DFT results

Within PBE0-D3(BJ)//ωB97X-D3(BJ), the gas-phase ligand exchange Ni(CH2CHCH2)Cp + In(CH3)3 → Ni(CH3)Cp + In(CH2CHCH2)(CH3)2 (remark: not checked against measurements) is found to have a reaction enthalpy at 298 K of 101.2 kJ/mol.
Within r²SCAN+rVV10, a parallel bilayer of GaSe-type AlSe on PtSe2 with its upper layer shifted 7/12 of the cell's long diagonal from AbC CaaC stacking (sites lettered from the bottom, anions in capitals, strained to a common lattice, AbC AbbA is at 1/3) (remark: not checked against measurements) is found to have an energy relative to AbC AbbA stacking of 6.02 meV per unit cell, an interlayer spacing between the facing atomic planes of 3.328 Å and an electrostatic potential step (vacuum above minus below) of 153.5 mV.
Within PBEsol on HSE06 geometries, the Y$_{Al}$–Cl$_{O}$ center in alpha-aluminium oxide (charge +2, spin 1/2, about C1 symmetry, nucleus: Al with 6 O at 1.84 to 1.98 Å, 1.87 Å from the atom with the most spin) (remark: the isotropic part lacks core polarization) is found to have an isotropic ²⁷Al hyperfine coupling a of -12.5 MHz and an axial ²⁷Al hyperfine coupling b (A∥ = a + 2b) of 0.55 MHz.
Within HSE06 on r²SCAN geometries, an O atom (bonded to 3 Ga; 3.50 Å from the defect) at an O vacancy (charge +2; the missing O was bonded to 3 Ga; nearest metals Ga at 1.9 Å, Ga at 2.2 Å, Ga at 2.8 Å, Ga at 3.0 Å and Ga at 3.3 Å) in amorphous In-Ga mixed oxide with a molar In-to-Ga ratio of 1:5 (remark: such values missed their lab check; a learned potential made the glass; includes a lasting rearrangement of the glass) is found to have a quadrupole coupling C_Q of ¹⁷O of 6.17 MHz.
Gold diffusion by exchange with a vacancy in Ni$_{2}$Al$_{3}$ (space group P$\bar{3}$m1) (on Ni's site, paired with a vacancy of Ni) was studied in optB86b-vdW on r²SCAN geometries (remark: not checked against measurements; the whole cell distorts, so it may depend on the cell's size; an upper bound; activation energies built on it missed their lab check), where its migration barrier (along [001]) equals 2.65 eV, its upper bound on the migration barrier (in all three dimensions) equals 2.77 eV and its top of the highest hop in which the guest moves (above the lowest guest-vacancy pair) equals 2.33 eV.
Within ωB97M-V/SMD//B3LYP-D4, the aqueous cleavage of the Ti-O bond of Ti(OH)3-OTi(OH)3 (a cluster model of TiO2) by HF2⁻ with NH4⁺ (3 further explicit waters, etchant at 1 mol/L, its parts already together, a path on which the metal first binds the new group) (remark: this method missed its lab check; includes the metal's uptake of water; the metal may hold too few waters; forms with a further bridge, which can be much lower, were left out) is found to have a Gibbs energy of the third intermediate relative to the separated reactants (with the bond whole and a new group other than water on the metal, 25 °C) of -48.8 kJ/mol, a Gibbs energy of the fourth transition state relative to the separated reactants (Ti-O breaks, 25 °C) of -22.3 kJ/mol and a Gibbs energy of the product complex relative to the separated reactants (25 °C) of -31.6 kJ/mol.
Within ωB97M-V//r²SCAN+rVV10, N$_{2}$O/a-HfO$_{2}$ (6.7 F nm⁻²) (coverage 0.84 per nm², intact) (remark: not checked against measurements; one small patch, and a learned potential made the glass; the surface is metastable, as it has a lower form) is found to have an adsorption energy (negative if bound) of -0.64 eV.
The point defect Ir$_{In}$ in ordered In$_{0.75}$Al$_{0.25}$As (space group P$\bar{4}$3m) (an ordered alloy) was studied in DD-RSH-CAM, where its distance from the Ir atom to its nearest neighbour, As (charge +2) equals 2.37 Å, its displacement of the Ir atom from the lattice site (charge +2) equals 0.02 Å, its distance from the Ir atom to its nearest neighbour, As (charge +1) equals 2.39 Å, its displacement of the Ir atom from the lattice site (charge +1) equals 0.04 Å, its distance from the Ir atom to its nearest neighbour, As (charge -1) equals 2.40 Å and its displacement of the Ir atom from the lattice site (charge -1) equals 0.25 Å.
Zn$_{2}$SnO$_{4}$ (P$_{4122}$) containing 7.7×10²⁰ cm⁻³ substitutional Al on Zn sites (3.12% site fraction) (periodic array of neutral dopants, site beside 6 O, at the undoped r2SCAN lattice, no spin-orbit coupling) was studied in r2SCAN (remark: not checked against measurements), where its Fermi level above the conduction band edge equals 0.960 eV.
The reaction GeH4(g) + Cl* → GeH3* + HCl(g) (exchange with a surface group; the two bonds swap partners) at a surface Sn atom next to Ge on Ge(001)-(2×1):Cl (2.56 nm² cell) was studied in transition-state theory on ωB97M-V//r²SCAN+rVV10 (remark: not checked against measurements), where its log10 of the rate of crossing the barrier in s⁻¹ (from the gas at 1 Torr, per free site, 300 °C) equals -9.8, its log10 of the rate of crossing the barrier in s⁻¹ (from the gas at 1 Torr, per free site, 400 °C) equals -7.9, its log10 of the rate of crossing the barrier in s⁻¹ (from the gas at 1 Torr, per free site, 500 °C) equals -6.4, its log10 of the rate constant of crossing the barrier in s⁻¹ (from the adsorbed state, 300 °C) equals -1.8 and its log10 of the rate constant of crossing the barrier in s⁻¹ (from the adsorbed state, 400 °C) equals 0.3.
the gas-phase ligand-exchange reaction Rh(C$_{2}$H$_{5}$)$_{2}$Cl + Zn(C$_{2}$H$_{5}$)$_{2}$ → Rh(C$_{2}$H$_{5}$)$_{3}$ + Zn(C$_{2}$H$_{5}$)Cl was studied in ωB97M-V//ωB97X-D3(BJ) (remark: not checked against measurements), where its reaction enthalpy at 298 K equals -50.6 kJ/mol, its Gibbs energy of reaction at 100 °C and 1 bar equals -46.7 kJ/mol, its Gibbs energy of reaction at 200 °C and 1 bar equals -45.9 kJ/mol, its Gibbs energy of reaction at 300 °C and 1 bar equals -45.1 kJ/mol and its Gibbs energy of reaction at 400 °C and 1 bar equals -44.3 kJ/mol.
Within HSE06 on r²SCAN+rVV10 geometries, a free-standing La$_{2}$O$_{3}$ (11$\bar{2}$0) thin film of 8 cation layers (hexagonal, P-3m1) (indexed on a 3.9 × 3.9 × 6.1 Å cell, with 2 H2O taken up on each face per 41 Å² cell) (remark: not checked against measurements; sensitive to the arrangement of H; the k-mesh can miss a band edge) is found to have an electron affinity (from the bulk band edge, mean of both faces) of 0.16 eV.
Within PBE0-D3(BJ)/SMD//B3LYP-D4, the aqueous cleavage of the Si-O bond of Si(C2H5)(CH3)2-OSiH3 (a cluster model of a silylated oxide or low-k film) by F⁻ (3 further explicit waters, etchant at 1 mol/L, associative path) (remark: this method missed its lab check) is found to have a Gibbs energy of the reactant complex relative to the separated reactants (25 °C) of 38.2 kJ/mol, a Gibbs energy of the first transition state relative to the separated reactants (Si-F forms, 25 °C) of 99.1 kJ/mol, a Gibbs energy of the intermediate relative to the separated reactants (adduct, 25 °C) of 88.2 kJ/mol, a Gibbs energy of the second transition state relative to the separated reactants (Si-O breaks, 25 °C) of 91.4 kJ/mol and a Gibbs energy of the product complex relative to the separated reactants (25 °C) of 54.1 kJ/mol.
Within ωB97M-V/C-PCM//B3LYP-D4, aqueous H2O attack on the Si-O bond of the SiF$_{3}$-OSi(CH$_{3}$)$_{3}$ cluster (silylated oxide or low-k film model) (3 further explicit waters, in pure water, associative path) (remark: this method missed its lab check) is found to have a Gibbs energy barrier at 25 °C (largest rise from the reactants or any minimum reached first) of 46.6 kJ/mol and a log10 of the Eyring rate per bond in s⁻¹ (25 °C, in pure water) of 4.6.
The N$_{O}$–Ag$_{Zn}$ center in wurtzite zinc(II) oxide (space group P6$_{3}$mc) (charge +3, spin 1/2, about Cs symmetry, nucleus: Zn with 3 O at 1.89 to 1.90 Å, 2.55 Å from the atom with the most spin) was studied in r²SCAN on HSE06 geometries (remark: the isotropic part lacks core polarization), where its isotropic ⁶⁷Zn hyperfine coupling a equals -0.89 MHz and its axial ⁶⁷Zn hyperfine coupling b (A∥ = a + 2b) equals 0.31 MHz.
Within PBEsol, N migration by the interstitial mechanism in cubic Sc2O3 (space group Ia-3) (path: the lowest for long-range travel, charge +3) (remark: a rival form or path lies close; not checked against measurements) is found to have a migration volume (positive if pressure raises the barrier) of -2.9 Å³, a slope of the migration barrier with tensile biaxial strain in the (001) plane (minimum over orientations) of 17 meV/%, a slope of the migration barrier with tensile biaxial strain in the (001) plane (maximum over orientations) of 46 meV/%, a slope of the migration barrier with tensile strain under uniaxial stress along [110] (minimum over orientations) of -29 meV/% and a slope of the migration barrier with tensile strain under uniaxial stress along [110] (maximum over orientations) of 59 meV/%.